| crystal | space group | system | functional | remark | bulk modulus [GPa] |
|---|---|---|---|---|---|
| CLu₂ | R3̄m | at the lattice parameters of Y₂C | GGA-PBEsol | - | 45 |
| Al₃Ga₂InN₆ | P3m1 | - | r²SCAN | - | 191 |
| Ca₂H₄Pd | I4/mmm | - | LDA | - | 61 |
| Nb₂NiSb | P2₁/m | - | PET-OMat-S (machine-learned potential) | - | 160 |
| In₂La₂Lu₂O | I4/mmm | - | r²SCAN | - | 63 |
| Si₃Y | Pm3̄m | - | LDA | - | 96 |
| MoSi₂Ta₂ | P4/mbm | - | HSE | - | 236 |
| Ga₂MgS₂Se₂ | C2 | at the lattice parameters of MgAl₂Se₂S₂ | r²SCAN | - | 46 |
| ordered W₁.₅Mo₁.₅Pt | P4̄m2 | - | PET-OMat-S (machine-learned potential) | - | 261 |
| CV₂ | P3̄m1 | - | r²SCAN | - | 238 |
| Au₃La₄Zn | Pmm2 | - | r²SCAN | - | 62 |
| Mo₂S₂Se₄Ti | P3m1 | at 0.5 gigapascals | r2SCAN+rVV10 | - | 49 |
| Hg3Zn3S2Se4 | Cm | - | MACE-MPA-0 (machine-learned potential) | - | 50 |
| Hg3Zn2S5 | R3m | - | Stillinger-Weber (force field) | - | 83 |
| AsFeTa | P6̄2m | - | r²SCAN | doubtful: it relaxed to a cell whose proportions differ from the given one's by over 8% | 200 |
| F₃Rn | P2₁/c | - | PET-MAD-S 1.6+D3(BJ) (machine-learned potential) | - | 17 |